Computed values

compound & space group & system & method & result \\
\hline
ilmenite-type MgSnO3 & R-3 & - & r2SCAN & E$_{form}$ -2.35 eV/atom \\
WMoAl$_{10}$ & P312 & $\mathrm{In_{Al}}$ (site 3 of 5), 1 of 30 replaced & MACE-MPA-0 (machine-learned potential) & substitution energy E$_{sub}$ 1.10 eV \\
rhombohedral CsGeCl$_3$ & - & - & PBE & volume per atom 33.7 Å^3/atom \\
Cd$_3$SeTe$_2$ & P3m1 & - & HSE06@PBE & calculated band gap 0.89 eV \\